Computed values

compound & space group & case & functional & result \\
\hline
HfIrZn & Cmcm & Ir-193 Moessbauer spectrometry & r2SCAN & quadrupole splitting (Ir) -0.24 mm/s; field gradient Vzz (Ir) -1.48 ×10²¹ V/m²; field gradient's asymmetry (Ir) 0.48 \\
PdAuZn5 & P4/mmm & Au-197 Moessbauer spectrometry & r2SCAN & quadrupole splitting (Au) 2.05 mm/s; field gradient Vzz (Au) 19.3 ×10²¹ V/m²; field gradient's asymmetry (Au) 0.00 \\